{"formula": "FrHgF4", "sg": "C2/c", "xc": "r2SCAN", "hole mass (along b) [m_e]": 4.3, "hole mass (along c) [m_e]": 4.7, "hole mass (normal to the bc plane) [m_e]": 10}